CaO6SnY2 [R3, no. 146]; HISS; calculated largest spacing between adjacent energy levels near the Fermi level 6.398 eV; calculated energy separation between the highest filled and lowest empty states 6.398 eV